DFT results

alpha-quartz SiO2 (P3221), N on O's site next to interstitial Cu, charge -1, spin 1/2, about C1 symmetry, nucleus: O with 2 Si at 1.59 to 1.65 Å, 3.7 Å from the atom with the most spin
functional: HSE06
remark: this charge is never the stable one
¹⁷O principal hyperfine coupling constant (smallest in magnitude): -8.10 MHz
¹⁷O HFC principal value A<sub>ii</sub> (second largest in magnitude): -8.22 MHz
¹⁷O HFC principal value A<sub>ii</sub> (greatest in magnitude): -12.2 MHz
core-polarisation term of the isotropic ¹⁷O HFCC: 0.65 MHz